Calculated properties

Be₃HgTeS₃ (space group R3m) / HSE06 / volume 19 Å³ per atom
nickel(II) aluminate (space group Imma), neutral lithium interstitial (Liᵢ), 28-atom cell, from the pure elements / r2SCAN / formation energy 1.8 eV
Mg2Cd2STe3 (space group C2) / evGW@r2SCAN / calculated widest gap near the Fermi level 2.705 eV / calculated gap between filled and empty levels 2.705 eV
CaCu₂O₃ (space group Pmmn), lead incorporated on the copper sublattice (Pb(Cu)), 1 in 16 / PBEsol / density of states within about 0.4 eV of the Fermi level 0.294 states/eV per atom
Zr2Ir6B (space group Fm-3m), (111) surface, 13.9 Å film / PBEsol / work function 5.3 eV
Rb₂NaHgF₆ (space group I4/m), (100) surface plane, 9.2 Å film / r2SCAN+SOC (remark: doubtful: it includes the strain energy of another functional's geometry) / surface energy 0.4 J/m²
Mn (space group Pm-3n), (110) surface, 8.5 Å film / PBEsol+DMFT / largest lasting moment of a d shell in the paramagnet 3.292 μB / largest instantaneous moment of a d shell 3.513 μB
ordered YAgSe₀.₇₅S₀.₂₅Te (space group Cm) / r2SCAN / hole mass (harmonic mean over directions) 0.812 m_e / energy of mixing from YAgSeTe and YAgSTe in the R-3m structure 3.384 meV/atom